compound  symmetry  method  result
In2AuAgMg2Te6  P1, no. 1  MACE-MPA-0+D3(BJ) (machine-learned potential)  polycrystalline shear modulus in the Voigt-Reuss-Hill approximation 10.77 GPa; modulus of elasticity (Hill average) 29.83 GPa; largest normal-mode wavenumber at the simulation cell's Brillouin-zone center 252.5 1/cm; formation energy referenced to the Cm phases of MgAgInTe3 and MgAuInTe3 0.713 meV atom⁻¹; Poisson's ratio (Hill) 0.385; aggregate compressional wave velocity VP 3.198 km/s
YScRuAg  P4mm  PET-OMat-S (machine-learned potential)  polycrystalline shear modulus in the Voigt-Reuss-Hill approximation 34.21 GPa; modulus of elasticity (Hill average) 90.36 GPa; C11 163.6 GPa; C12 47.60 GPa; C13 63.47 GPa; C33 96.51 GPa
InAg2BS4  I-4, no. 82  SevenNet-l3i5 (machine-learned potential)  polycrystalline shear modulus in the Voigt-Reuss-Hill approximation 16.24 GPa; modulus of elasticity (Hill average) 44.97 GPa; C11 85.12 GPa; C12 58.51 GPa; C13 56.04 GPa; C33 74.68 GPa
CdZnMg2S4  Cm, no. 8  PET-OMat-S (machine-learned potential)  polycrystalline shear modulus in the Voigt-Reuss-Hill approximation 21.28 GPa; modulus of elasticity (Hill average) 56.76 GPa; largest normal-mode wavenumber at the simulation cell's Brillouin-zone center 342.7 1/cm; Poisson's ratio (Hill) 0.333; aggregate compressional wave velocity VP 5.168 km/s; polycrystalline shear wave velocity 2.583 km/s
Ge2Mg2Se3Te  Cm, no. 8  PET-MAD-S 1.6 (machine-learned potential)  polycrystalline shear modulus in the Voigt-Reuss-Hill approximation 26.48 GPa; modulus of elasticity (Hill average) 65.61 GPa; largest normal-mode wavenumber at the simulation cell's Brillouin-zone center 254.9 1/cm; Poisson's ratio (Hill) 0.239; aggregate compressional wave velocity VP 3.968 km/s; polycrystalline shear wave velocity 2.325 km/s
RhAsTe  P213, no. 198  r²SCAN  polycrystalline shear modulus in the Voigt-Reuss-Hill approximation 84.29 GPa; modulus of elasticity (Hill average) 207.6 GPa; C11 275.2 GPa; C12 55.51 GPa; C44 70.53 GPa; Poisson's ratio (Hill) 0.231
NiPd2Co6  C2/m, no. 12  PET-OMat-S (machine-learned potential)  polycrystalline shear modulus in the Voigt-Reuss-Hill approximation 80.44 GPa; modulus of elasticity (Hill average) 207.2 GPa; largest normal-mode wavenumber at the simulation cell's Brillouin-zone center 252.7 1/cm; Poisson's ratio (Hill) 0.288; aggregate compressional wave velocity VP 5.289 km/s; polycrystalline shear wave velocity 2.885 km/s
HgCu2SiS4  I-42m, no. 121  PET-OMAD-S (machine-learned potential)  polycrystalline shear modulus in the Voigt-Reuss-Hill approximation 27.64 GPa; modulus of elasticity (Hill average) 74.45 GPa; C11 105.2 GPa; C12 73.24 GPa; C13 68.73 GPa; C33 98.51 GPa
In2Ag3LiBa2Ge2  Pmm2, no. 25  PET-OMat-S (machine-learned potential)  polycrystalline shear modulus in the Voigt-Reuss-Hill approximation 13.11 GPa; modulus of elasticity (Hill average) 35.71 GPa; largest normal-mode wavenumber at the simulation cell's Brillouin-zone center 310.0 1/cm; formation energy referenced to the P-4m2 phases of Ba2LiAg3In4 and Ba2LiAg3Ge4 7.854 meV atom⁻¹; Poisson's ratio (Hill) 0.361; aggregate compressional wave velocity VP 3.093 km/s
AlGaO3  R3c, no. 161  PBEsol  polycrystalline shear modulus in the Voigt-Reuss-Hill approximation 122.9 GPa; modulus of elasticity (Hill average) 313.0 GPa; C11 426.9 GPa; C12 168.3 GPa; C13 123.1 GPa; C33 392.0 GPa
Ag2Pd5La  I4/mmm, no. 139  MACE-MPA-0 (machine-learned potential)  polycrystalline shear modulus in the Voigt-Reuss-Hill approximation 33.45 GPa; modulus of elasticity (Hill average) 90.40 GPa; C11 138.4 GPa; C12 74.82 GPa; C13 90.18 GPa; C33 125.1 GPa
MoMnInScO6  R3, no. 146  PET-OMat-S (machine-learned potential)  polycrystalline shear modulus in the Voigt-Reuss-Hill approximation 45.29 GPa; modulus of elasticity (Hill average) 123.6 GPa; C11 242.5 GPa; C12 148.9 GPa; C13 108.6 GPa; C33 185.3 GPa